Computed values

With DFT-r2SCAN, we obtain for delta′-Ti2N a density of states within about 0.2 eV of the Fermi energy of 0.425 states/eV per atom.

With DFT-PBEsol, we obtain for orthorhombic ZrSi (Pnma) (on the lattice of TiSi) a density of states within about 0.2 eV of the Fermi energy of 0.219 states/eV per atom.